Computed values

| Compound | Symmetry | Case | Theory | Separation of the indium–phosphorus neighbours most extended by the load at 12.5% applied tensile strain [Å] | Separation of the indium–phosphorus neighbours most extended by the load at 15% applied tensile strain [Å] | Separation of the indium–phosphorus neighbours most extended by the load at 16.6% applied tensile strain [Å] | Separation of the indium–phosphorus neighbours most extended by the load at 17.5% applied tensile strain [Å] | Separation of the indium–phosphorus neighbours most extended by the load at 18.1% applied tensile strain [Å] | Separation of the indium–phosphorus neighbours most extended by the load at 18.8% applied tensile strain [Å] |
|---|---|---|---|---|---|---|---|---|---|
| InP | F-43m | ordered alloy with Mg on 1 of 8 In sites, neutral In7MgP8 cell of symmetry F-43m, in tension along [111], other stresses relaxed | r²SCAN | 2.800 | 2.894 | 2.999 | 3.056 | 3.123 | 3.286 |